{"formula": "monoclinic Pt3Si", "case": "-3% biaxial (100) strain at constant perpendicular cell length", "xc": "HSE06", "density of states within about 0.2 eV of the Fermi level [states/eV per atom]": 0.130, "energy relative to the unstrained cell [meV/atom]": 48.78, "mean in-plane stress, positive in tension [GPa]": -19.30}
{"formula": "Hg4SiGe3", "sg": "Pmm2", "xc": "HSE06", "density of states within about 0.2 eV of the Fermi level [states/eV per atom]": 0.425}
{"formula": "RuNiF6", "sg": "R-3", "xc": "PBEsol", "density of states within about 0.2 eV of the Fermi level [states/eV per atom]": 0.562, "spin polarisation near the Fermi level [%]": -99.91, "largest spin moment on one atom [μB]": 1.675}
{"formula": "Zr4Cr2IrRh", "sg": "P4/mmm", "case": "with the lattice vectors of Nb4Cr2IrRh", "xc": "PBEsol", "density of states within about 0.2 eV of the Fermi level [states/eV per atom]": 0.824, "spin polarisation near the Fermi level [%]": -4.62, "largest spin moment on one atom [μB]": 0.392}
{"formula": "rock-salt GaTe", "sg": "Fm-3m", "xc": "LDA", "density of states within about 0.2 eV of the Fermi level [states/eV per atom]": 0.375, "mean Fermi velocity [10⁵ m/s]": 12.09}
{"formula": "La3Mn2N3P2", "sg": "I4/mmm", "xc": "optB88-vdW", "density of states within about 0.2 eV of the Fermi level [states/eV per atom]": 0.314, "spin polarisation near the Fermi level [%]": -15.63, "largest spin moment on one atom [μB]": 1.648}
{"formula": "Pt3Pd4", "sg": "R3", "case": "on the lattice of Pt3Ni4", "xc": "r2SCAN+rVV10", "density of states within about 0.2 eV of the Fermi level [states/eV per atom]": 1.438}
{"formula": "Sc3RhNi2Ge3", "sg": "Amm2", "xc": "PBEsol", "density of states within about 0.2 eV of the Fermi level [states/eV per atom]": 0.496}
{"formula": "Pt5Au", "sg": "P-62m", "case": "with the lattice vectors of Pt5Cu", "xc": "optB88-vdW", "density of states within about 0.2 eV of the Fermi level [states/eV per atom]": 1.701}
{"formula": "Nb3MoRu2", "sg": "P4/mmm", "case": "+1.5% uniaxial strain along [001], other dimensions held", "xc": "r2SCAN", "remark": "doubtful: the k-mesh, or the interpolation on it, may be too coarse", "density of states within about 0.2 eV of the Fermi level [states/eV per atom]": 0.726}
{"formula": "PdNi3B2", "sg": "Fmm2", "xc": "r2SCAN", "density of states within about 0.2 eV of the Fermi level [states/eV per atom]": 0.551}
{"formula": "Ni2SiGe", "sg": "Fm-3m", "case": "at a pressure of 12 GPa", "xc": "PBEsol", "density of states within about 0.2 eV of the Fermi level [states/eV per atom]": 0.350, "mean Fermi velocity [10⁵ m/s]": 6.667}